DFT results

- TiNb<sub>5</sub>W<sub>2</sub>C<sub>4</sub> (Pm): PET-MAD-S 1.6 (machine-learned potential) mean atomic volume 13.5 A^3/atom
- PbGe<sub>2</sub>SiO<sub>8</sub> (P3m1): DFT (PBEsol) ΔH<sub>f</sub> -1.51 eV/atom